First-principles data

Ba2CeCd2As4 in R-3m, temperature: 300 by Boltzmann equation in PET-OMat, on a structure that the potential relaxed and DFT didn't -> wave-like tunneling fraction of κL at 300 K from the Boltzmann transport equation with a machine learning potential 5.30 %, fraction of the scattering of heat-carrying phonons arising from four-phonon (4ph) processes at 300 K in a Boltzmann transport calculation with a machine learning interatomic potential (MLIP) 8.8 %, Λ at κ_cum/κL = 0.5 (MLP-based phonon BTE, 300 K) 27.2 nm, κL along a at 300 K (MLIP, BTE) 2.97 W/m-K, lattice thermal conductivity along the b axis at 300 K from the Boltzmann transport equation with a machine-learning potential 2.97 W/m-K, lattice thermal conductivity along the c axis at 300 K (BTE, MLIP) 1.92 W/m-K
RbK4Ba in No. 164, start: r²SCAN by G0W0@r2SCAN -> G0W0 quasiparticle lifetime of electrons 2 eV above the Fermi level 2.1 fs, electron inelastic mean free path λ at 2 eV in the G0W0 approximation 0.8 nm, inelastic lifetime τ of 2 eV holes in the G0W0 approximation 1.0 fs, hot-hole inelastic mean free path λh at 2 eV from one-shot GW 0.4 nm, electron inelastic mean free path λ at 5 eV in the G0W0 approximation 0.1 nm
Li3TaTe4 in No. 215 by r2SCAN+rVV10 -> net spin moment 0.00 μB per atom
FeAl2N3 in No. 119, (102) facet by DFT (r2SCAN) (remark: may be polar) -> specific surface energy 2.56 J m⁻²
zinc telluride in No. 181, (11-20) facet by r2SCAN+rVV10 -> specific surface energy 0.46 J m⁻² [measured: ZnTe (F-43m): surface energy 0.56 J/m² ((110) face, fracture energy, fracture experiments)]
PtHfO4 in P2/m by DFT (r2SCAN) -> shear modulus G 101 GPa, Young's modulus E 264 GPa
FeF5 in No. 87 by r2SCAN+U -> atomic volume 13.0 Å3/atom
Pt2GeO6 in No. 58 by DFT (r2SCAN) -> shear modulus G 117 GPa, Young's modulus E 301 GPa
InSiPS in No. 36 by r2SCAN+rVV10 -> shear modulus G 24 GPa, Young's modulus E 58 GPa
TaMoCN in No. 156 by DFT (r2SCAN) -> shear modulus G 246 GPa, Young's modulus E 601 GPa
Zn2SnSiP4 in No. 82, temperature: 300 by DFT (r2SCAN) -> r2SCAN-BTE phonon thermal conductivity at 300 K, maximised over all directions 28.40 W/m-K, isotropic average of the lattice thermal conductivity tensor at 300 K without isotopic disorder (phonon Boltzmann equation, r2SCAN meta-GGA) 28.77 W/m-K, four-phonon scattering fraction for heat-carrying modes at 300 K from the Boltzmann transport equation with r2SCAN 8.1 %, phonon mean free path at 50% cumulative lattice thermal conductivity at 300 K (BTE, r2SCAN) 513.3 nm, κ_lat along the a axis at 300 K from the phonon Boltzmann equation in r2SCAN 28.40 W/m-K, component of the lattice thermal conductivity tensor along b at 300 K (DFT-r2SCAN, BTE) 28.40 W/m-K
yttrium orthoscandate in No. 185 by DFT (r2SCAN) -> bulk modulus 162 GPa
AgScTe2 in No. 156 by hybrid DFT (HSE06) -> heat of formation -0.95 eV per atom
BeCN2 in I-42d by r2SCAN+rVV10 -> heat of formation -0.57 eV per atom
CaV4O11 in No. 63 by DFT (r2SCAN) -> crystal density 3.00 g/cm3, ΔE vs. competing phases 18 meV per atom, cohesive energy of the solid 5.90 eV per atom
CuInSi2P4 in I-42m by HSE06+D3 -> heat of formation -0.21 eV per atom